DFT results

Within hybrid DFT (HSE06), regular In-O bonding site near the all-amorphous interface of Al2O3 on InGaZn4O7 (2.0 Å into the amorphous InGaZn4O7 from interface 2, total charge 0, reaction: In-O + H2 → In-H + H-O) (remark: one path at one site in one model; not checked against measurements) is found to have a forward barrier of 0.67 eV, a reverse barrier of 0.64 eV and a reaction energy (final less initial state) of 0.03 eV.
Within HSE06-D3(BJ)//r²SCAN+rVV10, the etch step (*O)SiF3 + Cl2(g) → *OCl + SiClF3(g) (Cl2 breaking the last Si-O back bond; once the site has reacted with 1 HF) on hydroxylated α-quartz SiO2(0001) (9.7 geminal silanols/nm²) (cell area 1.44 nm²) (remark: not checked against measurements) is found to have an adsorption energy before reaction (negative if bound) of -0.21 eV, a reaction energy (from the separated reactants to the separated products) of 1.59 eV, a reaction energy (from the separated reactants to the adsorbed products, before desorption) of 1.16 eV and a desorption energy of the gaseous product of 0.43 eV.
LuAu2 (space group I4/mmm) (r2SCAN structure) was studied in r²SCAN + SOC + Boltzmann transport with a constant mean free path (remark: the same calculation in r2SCAN missed its lab check), where its ordinary weak-field Hall coefficient at 295 K (negative if electron-like) (field along a) equals -1.78 ×10⁻¹⁰ m³/C, its ordinary weak-field Hall coefficient at 295 K (negative if electron-like) (field along c) equals 3.29 ×10⁻¹⁰ m³/C and its ordinary weak-field Hall coefficient at 295 K (negative if electron-like) (averaged over directions) equals -0.092 ×10⁻¹⁰ m³/C.
Within DFT (r2SCAN), tetragonal (P42/nmc) Hf0.5Zr0.5O2 with Ti on 6.25% of the cation sites (clamped to the polar phase's (111) plane at +2% biaxial strain, in its own lowest orientation, one quasi-random Hf15Zr15Ti2O64 cell) (remark: not checked against measurements; the tetragonal cell is distorted, and is tetragonal only on average) is found to have a mean optical permittivity of 4.92.
Within LAK on r²SCAN geometries, an O atom (bonded to 3 In and 1 Ga; 3.28 Å from the defect) at interstitial H (charge +1; as a hydroxyl; nearest metals In at 2.4 Å, In at 2.8 Å, In at 2.8 Å, In at 2.9 Å and Ga at 3.0 Å) in amorphous phase of In-Ga-Zn-O with 4:1:1 cation stoichiometry (remark: such values missed their lab check; a learned potential made the glass) is found to have a quadrupole coupling C_Q of ¹⁷O of 2.32 MHz.
A Ga atom (bonded to 4 O; 3.78 Å from the defect) at an O vacancy (charge +2; the missing O was bonded to 1 In, 1 Ga and 2 Zn; nearest metals Ga at 2.4 Å, In at 2.5 Å, Zn at 2.5 Å, Zn at 2.8 Å and Ga at 3.2 Å) in low-density amorphous InGaZnO4 (5.53 g/cm³) was studied in HSE06 on r²SCAN geometries (remark: such values missed their lab check; a learned potential made the glass), where its quadrupole coupling C_Q of ⁷¹Ga equals 25.8 MHz.
An O atom (bonded to 3 In; to 4 In without the defect; 3.31 Å from the defect) at an O vacancy (charge +2; the missing O was bonded to 3 In and 1 Ga; nearest metals Ga at 2.1 Å, In at 2.5 Å, In at 2.5 Å, In at 2.7 Å and In at 3.3 Å) in amorphous phase of In-Ga-Zn-O with 3:1:1 cation stoichiometry was studied in HSE06 on r²SCAN geometries (remark: such values missed their lab check; a learned potential made the glass), where its quadrupole coupling C_Q of ¹⁷O equals 4.48 MHz.
Within r²SCAN ΔSCF on r²SCAN+rVV10 geometries, an O atom (in CH4O2S, which has no bond to the surface; bonded to H and S; donating an H bond to O) of reacted MeSO3H (split into CH4O2S (with no bond to the surface) and O (on Si)) on Si(100)-(2×1), with one OH and one H on each dimer, and every OH on the same side of the row (coverage 0.85 per nm²) (remark: its lab check passed, but had no case like this; other products may be lower) is found to have a core-level O 1s binding energy (from the vacuum level of the adsorbate-free surface, calibrated to one measured line) of 537.15 eV.
CH3C(CH2)NH2 on the Si-terminated (111) surface of NiSi2 was studied in detailed balance with unit sticking on optB88-vdW//rev-vdW-DF2 (remark: the same calculation in rev-vdW-DF2 missed its lab check on binding energies), where its log10 of the desorption rate constant in s⁻¹ (200 °C) equals 5.6, its log10 of the desorption rate constant in s⁻¹ (300 °C) equals 7.6 and its log10 of the desorption rate constant in s⁻¹ (400 °C) equals 8.9.
Within ωB97M-V//PBE0-D3(BJ), the gas-phase reaction VMe4 + H2O → VMe3(OH) + CH4 (remark: not checked against measurements) is found to have a reaction enthalpy at 298 K of -155.8 kJ/mol, a Gibbs energy of reaction at 298 K and 1 bar of -156 kJ/mol, a Gibbs energy of reaction at 500 K and 1 bar of -156 kJ/mol and a Gibbs energy of reaction at 700 K and 1 bar of -156 kJ/mol.
Within B2GP-PLYP-D3(BJ)//ωB97X-D3(BJ), F atom loss from gaseous TiHF2 to form TiHF (remark: not checked against measurements) is found to have a bond dissociation energy at 0 K of 6.38 eV.
Within optB86b-vdW on r²SCAN geometries, Al migration by the vacancy mechanism in Mo (space group Im-3m) (on Mo's site, paired with a vacancy of Mo) (remark: not checked against measurements) is found to have a migration barrier (in all three dimensions) of 1.30 eV, a top of the highest hop in which the guest moves (above the lowest guest-vacancy pair) of 0.63 eV and a solute-vacancy binding energy (positive if they attract) of 0.04 eV.